Simulation summary

We ran r²SCAN+rVV10 on the reaction O-H* + Co(iPr-amd)2 → O-Co(iPr-amd)* + HiPr-amd (Co(iPr-amd)2 = bis(N,N'-diisopropylacetamidinato)cobalt) at a full inhibitor layer of (dimethylamino)trimethylsilane (bound by SiMe3(NMe2) + H* → SiC3H9* + C2H7N; 2.8 per nm²), less one molecule per cell, on OH-terminated amorphous SiO$_{2}$ (4.1 OH nm⁻²) (simulation cell cross-section 1.45 nm²) (remark: not checked against measurements; one patch of a glass that a learned potential made; the slab has a lower form) and found that its transition-state energy (relative to the separated reactants) is -0.44 eV, its activation barrier (from the adsorbed state) is 0.38 eV, its shift of the transition-state energy by the inhibitor (inhibited less uninhibited surface, each at its best site) is 0.56 eV, its reaction energy (from the separated reactants to the adsorbed products) is -1.20 eV and its reaction energy (from the separated reactants to the separated products) is -0.01 eV.
We ran r²SCAN+rVV10 on MoO2Cl2 adsorbed on a full inhibitor layer of methanethiol (bound by MeSH → CH3S* + ½ H2; 6.2 per nm²), less one molecule per cell, on clean TiN(100) surface (simulation cell cross-section 1.78 nm²) (remark: not checked against measurements) and found that its molecular adsorption energy (negative if bound) is -2.34 eV.
We ran transition-state theory on HSE06-D3(BJ)//r²SCAN+rVV10 on the reaction O-H* + ZrCp(NMe2)3 → O-Zr(C5H5)(NMe2)2* + HNMe2 (ZrCp(NMe2)3 = (cyclopentadienyl)tris(dimethylamido)zirconium) at a full inhibitor layer of butanethiol (bound by BuSH + OH* → C4H9S* + H2O; 3.3 per nm²) on OH-terminated amorphous HfO$_{2}$ (6.7 OH nm⁻²) (cell footprint 1.19 nm², gas pressure set to 10 Pa) (remark: not checked against measurements; a surface atom is drawn up, over an unknown barrier; from a constrained structure, not a true saddle; one patch of a glass that a learned potential made; with estimated vibrations) and found that its log10 of the net rate per site in s⁻¹, ignoring competing reactions (150 °C) is -16.6, its log10 of the net rate per site in s⁻¹, ignoring competing reactions (250 °C) is -14.4 and its log10 of the net rate per site in s⁻¹, ignoring competing reactions (350 °C) is -13.0.
When the reaction MoF6 → MoF5* + F* at a full inhibitor layer of ethanol (bound by EtOH → C2H5O* + ½ H2; 6.7 per nm²) on bare W(110) (1.48 nm² cell, gas at 10 Pa) is calculated with transition-state theory on optB88-vdW//r²SCAN+rVV10 (remark: not checked against measurements; from a constrained structure, not a true saddle; the adsorbed precursor is ionized, so this holds only at about one per cell; the rate leaves out the wait in a deeper state, so may be far too fast; the top may be a constrained point on the way into the layer; with estimated vibrations), the log10 of the net rate per site in s⁻¹, ignoring competing reactions (250 °C) is 3.5, the log10 of the net rate per site in s⁻¹, ignoring competing reactions (400 °C) is 2.6 and the log10 of the net rate per site in s⁻¹, ignoring competing reactions (550 °C) is 0.9.
We ran transition-state theory on r²SCAN+rVV10 on the reaction [C5H6O2]H* + Hf(OtBu)4 → [C5H6O2]Hf(OtBu)3* + tBuOH (Hf(OtBu)4 = tetrakis(tert-butoxo)hafnium) at a full inhibitor layer of acetylacetone (enol) (bound by Hacac → C5H7O2* + ½ H2; 2.5 per nm²) on clean Ru(0001) (cell footprint 1.57 nm², gas pressure set to 10 Pa) (remark: not checked against measurements; with estimated vibrations) and found that its log10 of the net rate per site in s⁻¹, ignoring competing reactions (150 °C) is -4.0, its log10 of the net rate per site in s⁻¹, ignoring competing reactions (250 °C) is -3.4 and its log10 of the net rate per site in s⁻¹, ignoring competing reactions (350 °C) is -3.4.
We ran r²SCAN+rVV10 on bis(ethylcyclopentadienyl)ruthenium adsorbed on a full inhibitor layer of aniline (bound by aniline → C6H6N* + ½ H2; 3.9 per nm²) on clean Cu(100) (simulation cell cross-section 1.01 nm²) (remark: not checked against measurements; crowded by its periodic images) and found that its molecular adsorption energy (negative if bound) is -0.85 eV.